* monolayer PdS2 on Tl(0001): r2SCAN+rVV10 with HSE06 band edges (remark: this method failed a lab check: a barrier's change between two contacts, against spectra) barrier height Φ$_{Bn}$ 0.442 eV, barrier height Φ$_{Bp}$ 1.80 eV
* NbAs$_2$(20$\bar{1}$)/Li$_2$CN$_2$(100): r2SCAN+rVV10 with HSE06 band edges (remark: this method failed a lab check: a barrier's change between two metals on one substrate) barrier height Φ$_{Bn}$ 2.76 eV, barrier height Φ$_{Bp}$ 2.15 eV
* P-62m Pt2Ge(11-21) on F-43m ScPtSb(110): r2SCAN+rVV10 with HSE06 band edges (remark: this method failed a lab check: a barrier's change between two metals on one substrate) barrier height Φ$_{Bn}$ 0.892 eV, barrier height Φ$_{Bp}$ -0.115 eV
* ZrN(100)/SrO$_2$(001): r2SCAN+rVV10 with HSE06 band edges (remark: this method failed a lab check: a barrier's change between two metals on one substrate) barrier height Φ$_{Bn}$ 3.88 eV, barrier height Φ$_{Bp}$ 0.823 eV